## Ru5Co (R32), neutral O interstitial, 24-atom cell
DFT (r2SCAN) results
average DOS within approximately ±0.4 eV of the Fermi level: 0.896 states/eV per atom

## MoMnCo2 (P4/mmm, #123), neutral Mo vacancy, calculated in a cell of 32 atoms
DFT (r2SCAN) results
remark: doubtful
average DOS within approximately ±0.4 eV of the Fermi level: 0.837 states/eV per atom
spin polarization around the Fermi energy: -14.03 %
total magnetization of the cell: 19.76 μ_B
highest spin magnetic moment among all atomic sites: 3.369 μ_B

## MgZrCo (Cmcm), neutral Zr vacancy, 36-atom cell
DFT-PBEsol results
average DOS within approximately ±0.4 eV of the Fermi level: 0.857 states/eV per atom
spin polarization around the Fermi energy: -6.44 %
highest spin magnetic moment among all atomic sites: 0.591 μ_B

## D03 Cu3Al, Bi substituting for Al, 25% Bi substitution
DFT-PBEsol results
remark: doubtful
average DOS within approximately ±0.4 eV of the Fermi level: 0.311 states/eV per atom

## Hf3P (I-4, #82)
DFT (r2SCAN) results
average DOS within approximately ±0.4 eV of the Fermi level: 0.603 states/eV per atom

## LuNi4Cd (F-43m), neutral He interstitial, 24-atom cell
DFT-PBEsol results
average DOS within approximately ±0.4 eV of the Fermi level: 0.816 states/eV per atom

## ordered Mg0.5Zn0.5Ni2 (F-43m, #216), Ga substituting for Zn, 1 in every 4 substituted
SG4 results
average DOS within approximately ±0.4 eV of the Fermi level: 0.962 states/eV per atom

## Mg3Zn2Sn (P4/mmm, #123), neutral Zn vacancy, calculated in a cell of 54 atoms
HSEsol results
remark: doubtful
average DOS within approximately ±0.4 eV of the Fermi level: 0.283 states/eV per atom